DFT results

| Formula | Case | Theory | Remark | Eb(H) referenced to H interstitial 5.8 Å inside a-InGaZnO4, bound > 0, EF = EV of a-InGaZnO4 [eV] | Binding energy (positive if bound) relative to interstitial H 5.8 Å into the amorphous InGaZnO4, Fermi level at mid-gap of amorphous InGaZnO4 [eV] | Binding energy (positive if bound) relative to interstitial H 5.8 Å into the amorphous InGaZnO4, Fermi level at the CBM of amorphous InGaZnO4 [eV] |
|---|---|---|---|---|---|---|
| oxygen vacancy with incorporated hydrogen near the interface between amorphous HfO2 and the amorphous InGaZnO4 beneath it | 0.8 Å into the amorphous InGaZnO4 from interface 1 | HSE | one site in one model; a nearby site is lower; a lower state of another sort isn't counted; includes a wider rearrangement of the stack; a lower structure may be missing; the passivant doesn't stay bonded at the defect; not checked against measurements | 0.21 | 0.21 | 0.21 |